Simulation summary

amorphous mixed oxide of indium, gallium and zinc in the atomic proportions 3:2:1, In atom (bonded to 5 O; 3.88 Å from the defect) at interstitial H (charge -1; as H on metal; nearest metals Zn at 1.8 Å, In at 1.9 Å, Ga at 2.6 Å, Ga at 3.0 Å and In at 3.0 Å) | r2SCAN (remark: not checked against measurements; a learned potential made the glass; usually not the lowest form at this charge; without the cell's charged background, about 0.2 eV higher per unit of positive charge; with the core hole its sign may differ) | ΔEB(In 1s, initial state) with respect to the pristine-film In average -0.14 eV | initial-state contribution to the In 1s binding energy shift, referenced to the same atom with no defect present -0.09 eV
amorphous oxide of In and Zn in the atomic ratio 2:1, In atom (bonded to 6 O; 3.71 Å from the defect) at an O vacancy holding one H (charge -1; as H on metal; the missing O was bonded to 4 In; nearest metals In at 2.0 Å, In at 2.2 Å, In at 2.3 Å, In at 2.6 Å and Zn at 3.5 Å) | r2SCAN (remark: not checked against measurements; a learned potential made the glass; it may ionize in a larger cell; metals trap two of the electrons, and in HSE06 such forms are almost never as stable as charge +1; without the cell's charged background, about 0.2 eV higher per unit of positive charge; with the core hole its sign may differ) | ΔEB(In 1s, initial state) with respect to the pristine-film In average 0.11 eV | initial-state contribution to the In 1s binding energy shift, referenced to the same atom with no defect present -0.03 eV
amorphous In-Ga oxide (In:Ga = 2:1), In atom (bonded to 6 O; 3.40 Å from the defect) at an O vacancy (charge 0; the missing O was bonded to 2 In and 1 Ga; nearest metals Ga at 1.5 Å, In at 1.9 Å, In at 2.4 Å, In at 3.2 Å and Ga at 3.3 Å) | r2SCAN (remark: not checked against measurements; a learned potential made the glass; with the core hole its sign may differ) | ΔEB(In 1s, initial state) with respect to the pristine-film In average 0.32 eV | initial-state contribution to the In 1s binding energy shift, referenced to the same atom with no defect present 0.02 eV
amorphous mixed oxide of indium, gallium and zinc in the atomic proportions 2:3:1, In atom (neighbours O at 2.09, 2.14, 2.16, 2.21 and 2.47 Å; H at 1.96 Å; nearest metal Zn at 2.97 Å; 1.96 Å from the defect) at interstitial H (charge -1; as H on metal; nearest metals In at 2.0 Å, In at 2.0 Å, Ga at 2.6 Å, Zn at 3.2 Å and In at 3.3 Å) | r2SCAN (remark: not checked against measurements; a learned potential made the glass; usually not the lowest form at this charge; without the cell's charged background, about 0.2 eV higher per unit of positive charge; with the core hole its sign may differ) | ΔEB(In 1s, initial state) with respect to the pristine-film In average -0.03 eV | initial-state contribution to the In 1s binding energy shift, referenced to the same atom with no defect present -0.22 eV
amorphous mixed oxide of indium, gallium and zinc in the atomic proportions 10:1:1, In atom (bonded to 6 O; 2.74 Å from the defect) at interstitial H (charge +1; as a hydroxyl; nearest metals In at 2.7 Å, In at 2.7 Å, In at 2.7 Å, In at 3.2 Å and In at 3.2 Å) | r2SCAN (remark: not checked against measurements; a learned potential made the glass; the structure isn't a minimum in HSE06; without the cell's charged background, about 0.2 eV higher per unit of positive charge; with the core hole its sign may differ) | ΔEB(In 1s, initial state) with respect to the pristine-film In average -0.15 eV | initial-state contribution to the In 1s binding energy shift, referenced to the same atom with no defect present 0.42 eV
amorphous oxide of In and Ga in the atomic ratio 3:1, In atom (bonded to 6 O; 2.94 Å from the defect) at an O vacancy (charge +2; the missing O was bonded to 2 In and 1 Ga; nearest metals Ga at 2.3 Å, In at 2.5 Å, In at 2.5 Å, Ga at 2.6 Å and In at 2.9 Å) | r2SCAN (remark: not checked against measurements; a learned potential made the glass; without the cell's charged background, about 0.2 eV higher per unit of positive charge; with the core hole its sign may differ) | ΔEB(In 1s, initial state) with respect to the pristine-film In average 0.35 eV | initial-state contribution to the In 1s binding energy shift, referenced to the same atom with no defect present 0.29 eV
amorphous In-Ga-Zn oxide (In:Ga:Zn = 2:1:1), In atom (bonded to 4 O and 1 H; to 6 O without the defect; 2.07 Å from the defect) at an O vacancy holding two H (charge +2; as one H on metal and a hydroxyl; the missing O was bonded to 1 In, 2 Ga and 1 Zn; nearest metals Ga at 1.7 Å, Zn at 2.0 Å, In at 2.2 Å, Ga at 2.9 Å and In at 3.8 Å) | r2SCAN (remark: not checked against measurements; a learned potential made the glass; without the cell's charged background, about 0.2 eV higher per unit of positive charge; with the core hole its sign may differ) | ΔEB(In 1s, initial state) with respect to the pristine-film In average 0.60 eV | initial-state contribution to the In 1s binding energy shift, referenced to the same atom with no defect present 0.35 eV
amorphous oxide of In and Zn in the atomic ratio 1:1, In atom (bonded to 6 O; 3.89 Å from the defect) at an O vacancy (charge +2; the missing O was bonded to 1 In and 3 Zn; nearest metals In at 1.9 Å, Zn at 2.2 Å, Zn at 2.6 Å, Zn at 3.0 Å and Zn at 3.3 Å) | r2SCAN (remark: not checked against measurements; a learned potential made the glass; includes a lasting rearrangement of the glass; without the cell's charged background, about 0.2 eV higher per unit of positive charge; with the core hole its sign may differ) | ΔEB(In 1s, initial state) with respect to the pristine-film In average -0.11 eV | initial-state contribution to the In 1s binding energy shift, referenced to the same atom with no defect present 0.27 eV
amorphous mixed oxide of indium, gallium and zinc in the atomic proportions 2:1:3, In atom (bonded to 6 O; 3.77 Å from the defect) at an O vacancy holding one H (charge +1; as H on metal; the missing O was bonded to 4 In; nearest metals In at 2.1 Å, In at 2.2 Å, In at 2.4 Å, In at 2.7 Å and Zn at 3.0 Å) | r2SCAN (remark: not checked against measurements; a learned potential made the glass; without the cell's charged background, about 0.2 eV higher per unit of positive charge; with the core hole its sign may differ) | ΔEB(In 1s, initial state) with respect to the pristine-film In average -0.05 eV | initial-state contribution to the In 1s binding energy shift, referenced to the same atom with no defect present 0.04 eV
amorphous In-Ga oxide (In:Ga = 1:1), In atom (neighbours O at 2.07, 2.08, 2.09 and 2.31 Å; H at 1.83 Å; nearest metal In at 3.28 Å; 1.83 Å from the defect) at an O vacancy holding one H (charge -1; as H on metal; the missing O was bonded to 3 In and 1 Ga; nearest metals Ga at 1.7 Å, In at 2.0 Å, In at 2.4 Å, In at 2.7 Å and In at 2.9 Å) | r2SCAN (remark: not checked against measurements; a learned potential made the glass; the structure isn't a minimum in HSE06; it may ionize in a larger cell; metals trap two of the electrons, and in HSE06 such forms are almost never as stable as charge +1; without the cell's charged background, about 0.2 eV higher per unit of positive charge; with the core hole its sign may differ) | ΔEB(In 1s, initial state) with respect to the pristine-film In average 0.13 eV | initial-state contribution to the In 1s binding energy shift, referenced to the same atom with no defect present -0.10 eV
amorphous oxide of In and Zn in the atomic ratio 5:1, In atom (bonded to 6 O; 3.67 Å from the defect) at an O vacancy holding one H (charge +1; as H on metal; the missing O was bonded to 2 In and 1 Zn; nearest metals Zn at 1.9 Å, In at 2.2 Å, In at 2.6 Å, Zn at 2.7 Å and In at 3.3 Å) | r2SCAN (remark: not checked against measurements; a learned potential made the glass; includes a lasting rearrangement of the glass; without the cell's charged background, about 0.2 eV higher per unit of positive charge; with the core hole its sign may differ) | ΔEB(In 1s, initial state) with respect to the pristine-film In average -0.12 eV | initial-state contribution to the In 1s binding energy shift, referenced to the same atom with no defect present -0.01 eV
amorphous mixed oxide of indium, gallium and zinc in the atomic proportions 4:1:1, In atom (bonded to 6 O; 2.66 Å from the defect) at interstitial H (charge -1; as a hydroxyl; nearest metals In at 2.6 Å, In at 2.7 Å, In at 2.7 Å, In at 3.0 Å and In at 3.1 Å) | r2SCAN (remark: not checked against measurements; a learned potential made the glass; it may ionize in a larger cell; metals trap two of the electrons, and in HSE06 such forms are almost never as stable as charge +1; without the cell's charged background, about 0.2 eV higher per unit of positive charge; with the core hole its sign may differ) | ΔEB(In 1s, initial state) with respect to the pristine-film In average 0.00 eV | initial-state contribution to the In 1s binding energy shift, referenced to the same atom with no defect present -0.14 eV
amorphous In-Ga-Zn oxide (In:Ga:Zn = 5:1:3), In atom (bonded to 5 O and 1 H; to 5 O without the defect; 2.27 Å from the defect) at interstitial H (charge -1; as H on metal; nearest metals Zn at 1.7 Å, Zn at 1.9 Å, In at 2.3 Å, Ga at 2.4 Å and Zn at 3.1 Å) | r2SCAN (remark: not checked against measurements; a learned potential made the glass; usually not the lowest form at this charge; without the cell's charged background, about 0.2 eV higher per unit of positive charge; with the core hole its sign may differ) | ΔEB(In 1s, initial state) with respect to the pristine-film In average 0.03 eV | initial-state contribution to the In 1s binding energy shift, referenced to the same atom with no defect present 0.20 eV
amorphous mixed oxide of indium, gallium and zinc in the atomic proportions 3:1:2, In atom (with a share of the trapped electrons; neighbours O at 2.16, 2.30, 2.44, 2.47 and 2.56 Å; nearest metal Zn at 2.69 Å; 1.86 Å from the defect) at an O vacancy holding one H (charge -1; as H on metal; the missing O was bonded to 1 In and 2 Zn; nearest metals Zn at 1.8 Å, In at 1.9 Å, Zn at 1.9 Å, In at 3.1 Å and Ga at 3.5 Å) | r2SCAN (remark: not checked against measurements; a learned potential made the glass; it may ionize in a larger cell; metals trap two of the electrons, and in HSE06 such forms are almost never as stable as charge +1; without the cell's charged background, about 0.2 eV higher per unit of positive charge; with the core hole its sign may differ) | ΔEB(In 1s, initial state) with respect to the pristine-film In average 0.23 eV | initial-state contribution to the In 1s binding energy shift, referenced to the same atom with no defect present 0.32 eV
amorphous mixed oxide of indium, gallium and zinc in the atomic proportions 1:4:1, In atom (with a share of the trapped electrons; neighbours O at 2.15, 2.18, 2.22 and 2.24 Å; nearest metal Zn at 2.84 Å; 1.71 Å from the defect) at an O vacancy (charge 0; the missing O was bonded to 1 In, 1 Ga and 2 Zn; nearest metals Zn at 1.7 Å, In at 1.7 Å, Zn at 1.8 Å, Ga at 2.4 Å and Ga at 3.6 Å) | r2SCAN (remark: not checked against measurements; a learned potential made the glass; with the core hole its sign may differ) | ΔEB(In 1s, initial state) with respect to the pristine-film In average 0.32 eV | initial-state contribution to the In 1s binding energy shift, referenced to the same atom with no defect present 0.18 eV
amorphous In-Ga oxide (In:Ga = 1:2), In atom (bonded to 6 O; 3.68 Å from the defect) at an O vacancy holding one H (charge -1; as H on metal; the missing O was bonded to 3 Ga; nearest metals Ga at 1.6 Å, In at 2.2 Å, Ga at 2.3 Å, Ga at 2.9 Å and Ga at 3.4 Å) | r2SCAN (remark: not checked against measurements; a learned potential made the glass; metals trap two of the electrons, and in HSE06 such forms are almost never as stable as charge +1; without the cell's charged background, about 0.2 eV higher per unit of positive charge; with the core hole its sign may differ) | ΔEB(In 1s, initial state) with respect to the pristine-film In average -0.60 eV | initial-state contribution to the In 1s binding energy shift, referenced to the same atom with no defect present -0.01 eV
amorphous oxide of In and Zn in the atomic ratio 1:3, In atom (bonded to 5 O; 3.41 Å from the defect) at interstitial H (charge -1; as a hydroxyl; nearest metals Zn at 2.5 Å, Zn at 2.6 Å, Zn at 2.7 Å, Zn at 2.7 Å and Zn at 2.8 Å) | r2SCAN (remark: not checked against measurements; a learned potential made the glass; it may ionize in a larger cell; metals trap two of the electrons, and in HSE06 such forms are almost never as stable as charge +1; includes a lasting rearrangement of the glass; without the cell's charged background, about 0.2 eV higher per unit of positive charge; with the core hole its sign may differ) | ΔEB(In 1s, initial state) with respect to the pristine-film In average -0.38 eV | initial-state contribution to the In 1s binding energy shift, referenced to the same atom with no defect present -0.04 eV
amorphous mixed oxide of indium, gallium and zinc in the atomic proportions 1:1:2, In atom (bonded to 6 O; 3.72 Å from the defect) at an O vacancy holding one H (charge -1; as H on metal; the missing O was bonded to 1 In and 3 Zn; nearest metals Zn at 1.7 Å, In at 1.8 Å, Zn at 2.2 Å, Zn at 2.5 Å and Zn at 3.5 Å) | r2SCAN (remark: not checked against measurements; a learned potential made the glass; it may ionize in a larger cell; metals trap two of the electrons, and in HSE06 such forms are almost never as stable as charge +1; without the cell's charged background, about 0.2 eV higher per unit of positive charge; with the core hole its sign may differ) | ΔEB(In 1s, initial state) with respect to the pristine-film In average 0.10 eV | initial-state contribution to the In 1s binding energy shift, referenced to the same atom with no defect present 0.07 eV
amorphous In-Ga-Zn oxide (In:Ga:Zn = 4:2:3), In atom (bonded to 5 O; 3.61 Å from the defect) at an O vacancy (charge 0; the missing O was bonded to 2 In and 1 Zn; nearest metals In at 1.8 Å, Zn at 2.0 Å, In at 2.1 Å, In at 3.5 Å and Ga at 3.5 Å) | r2SCAN (remark: not checked against measurements; a learned potential made the glass; with the core hole its sign may differ) | ΔEB(In 1s, initial state) with respect to the pristine-film In average -0.05 eV | initial-state contribution to the In 1s binding energy shift, referenced to the same atom with no defect present 0.04 eV
amorphous mixed oxide of indium, gallium and zinc in the atomic proportions 3:1:1, In atom (bonded to 6 O; 3.75 Å from the defect) at an O vacancy holding one H (charge +1; as H on metal; the missing O was bonded to 2 In and 2 Zn; nearest metals Zn at 1.9 Å, Zn at 1.9 Å, In at 2.1 Å, In at 2.5 Å and Zn at 3.7 Å) | r2SCAN (remark: not checked against measurements; a learned potential made the glass; without the cell's charged background, about 0.2 eV higher per unit of positive charge; with the core hole its sign may differ) | ΔEB(In 1s, initial state) with respect to the pristine-film In average -0.03 eV | initial-state contribution to the In 1s binding energy shift, referenced to the same atom with no defect present -0.03 eV
amorphous In2O3, In atom (bonded to 5 O and 1 H; to 6 O without the defect; 2.17 Å from the defect) at an O vacancy holding two H (charge 0; as two H on metals; the missing O was bonded to 4 In; nearest metals In at 2.0 Å, In at 2.2 Å, In at 2.3 Å, In at 2.4 Å and In at 3.3 Å) | r2SCAN (remark: not checked against measurements; a learned potential made the glass; with the core hole its sign may differ) | ΔEB(In 1s, initial state) with respect to the pristine-film In average 0.08 eV | initial-state contribution to the In 1s binding energy shift, referenced to the same atom with no defect present 0.39 eV
amorphous In-Ga oxide (In:Ga = 1:5), In atom (bonded to 5 O; 3.48 Å from the defect) at an O vacancy (charge +2; the missing O was bonded to 3 Ga; nearest metals Ga at 2.2 Å, Ga at 2.6 Å, Ga at 2.9 Å, Ga at 3.1 Å and Ga at 3.1 Å) | r2SCAN (remark: not checked against measurements; a learned potential made the glass; without the cell's charged background, about 0.2 eV higher per unit of positive charge; with the core hole its sign may differ) | ΔEB(In 1s, initial state) with respect to the pristine-film In average 0.46 eV | initial-state contribution to the In 1s binding energy shift, referenced to the same atom with no defect present -0.05 eV
amorphous mixed oxide of indium, gallium and zinc in the atomic proportions 1:1:4, In atom (bonded to 5 O; to 6 O without the defect; 2.44 Å from the defect) at an O vacancy holding one H (charge +1; as H on metal; the missing O was bonded to 1 In and 3 Zn; nearest metals Zn at 1.8 Å, Zn at 1.8 Å, Zn at 2.0 Å, In at 2.4 Å and Ga at 3.6 Å) | r2SCAN (remark: not checked against measurements; a learned potential made the glass; without the cell's charged background, about 0.2 eV higher per unit of positive charge; with the core hole its sign may differ) | ΔEB(In 1s, initial state) with respect to the pristine-film In average -0.23 eV | initial-state contribution to the In 1s binding energy shift, referenced to the same atom with no defect present 0.42 eV
amorphous In-Ga-Zn oxide (In:Ga:Zn = 5:1:6), In atom (bonded to 5 O and 1 H; to 5 O without the defect; 2.01 Å from the defect) at interstitial H (charge -1; as H on metal; nearest metals Zn at 1.6 Å, Zn at 1.9 Å, In at 2.0 Å, Zn at 2.2 Å and In at 3.4 Å) | r2SCAN (remark: not checked against measurements; a learned potential made the glass; usually not the lowest form at this charge; without the cell's charged background, about 0.2 eV higher per unit of positive charge; with the core hole its sign may differ) | ΔEB(In 1s, initial state) with respect to the pristine-film In average -0.08 eV | initial-state contribution to the In 1s binding energy shift, referenced to the same atom with no defect present -0.02 eV
amorphous mixed oxide of indium, gallium and zinc in the atomic proportions 2:1:2, In atom (bonded to 4 O and 1 H; to 5 O without the defect; 1.89 Å from the defect) at interstitial H (charge -1; as H on metal; nearest metals Zn at 1.6 Å, In at 1.9 Å, Ga at 3.4 Å, Zn at 3.5 Å and Zn at 3.5 Å) | r2SCAN (remark: not checked against measurements; a learned potential made the glass; usually not the lowest form at this charge; without the cell's charged background, about 0.2 eV higher per unit of positive charge; with the core hole its sign may differ) | ΔEB(In 1s, initial state) with respect to the pristine-film In average 0.28 eV | initial-state contribution to the In 1s binding energy shift, referenced to the same atom with no defect present 0.26 eV
amorphous InGaZnO4, In atom (neighbours O at 2.12, 2.13, 2.14, 2.16, 2.19 and 2.24 Å; nearest metal Zn at 3.05 Å; 2.8 Å from the defect) at interstitial H (charge +1; as a hydroxyl; nearest metals Ga at 2.3 Å, In at 2.5 Å, Zn at 2.5 Å, In at 2.8 Å and In at 3.4 Å) | r2SCAN (remark: not checked against measurements; a learned potential made the glass; includes a lasting rearrangement of the glass; without the cell's charged background, about 0.2 eV higher per unit of positive charge; with the core hole its sign may differ) | ΔEB(In 1s, initial state) with respect to the pristine-film In average -0.69 eV | initial-state contribution to the In 1s binding energy shift, referenced to the same atom with no defect present -0.54 eV
amorphous oxide of In and Zn in the atomic ratio 1:2, In atom (bonded to 5 O; 3.27 Å from the defect) at interstitial H (charge -1; as H on metal; nearest metals Zn at 1.6 Å, In at 2.2 Å, Zn at 2.4 Å, Zn at 3.1 Å and In at 3.3 Å) | r2SCAN (remark: not checked against measurements; a learned potential made the glass; usually not the lowest form at this charge; without the cell's charged background, about 0.2 eV higher per unit of positive charge; with the core hole its sign may differ) | ΔEB(In 1s, initial state) with respect to the pristine-film In average 0.48 eV | initial-state contribution to the In 1s binding energy shift, referenced to the same atom with no defect present -0.01 eV